Simulation summary

Cs2LiMgInSn3 [C2/m] | r2SCAN meta-GGA | magnetic moment 0.00 μB per atom
BiSbOSeS [P4/nmm] | r2SCAN+rVV10 | magnetic moment 0.00 μB per atom
Cu2GaO4 [Imma] | r2SCAN+U | magnetic moment 0.00 μB per atom
MgNi10Fe14O32 [C2/m] | r2SCAN meta-GGA | magnetic moment 0.00 μB per atom